DFT results

Hf3 Ni1 (space group Cmcm) was studied in PET-OMat-S (machine-learned potential), where its V/N equals 19 Å³/atom.
Mg4AlGaO7 (space group P63/mmc) was studied in PBEsol, where its V/N equals 11 Å³/atom.
Al2 Ca2 Se3 Te2 (space group P-3m1) was studied in HSE06+D3, where its V/N equals 29 Å³/atom.
Fe2 Mg1 O9 Sr3 (space group P-3m1) (biaxially strained by -3% in the (0001) plane) was studied in MACE-MPA-0 (machine-learned potential), where its V/N equals 12 Å³/atom.